First-principles data

| formula | method | remark | nearest Ti neighbor distance in the transition-state geometry of the most favorable hop [Å] | vertical distance above the clean surface's outermost atom at the saddle of the minimum-barrier hop [Å] | absolute Hirshfeld spin moment of the adatom at the saddle point of the easiest hop [μ_B] |
|---|---|---|---|---|---|
| a single Ga adatom on Ti(0001) | DFT-PBEsol | the program warned about an electronic state | 2.49 | 1.91 | 0.00 |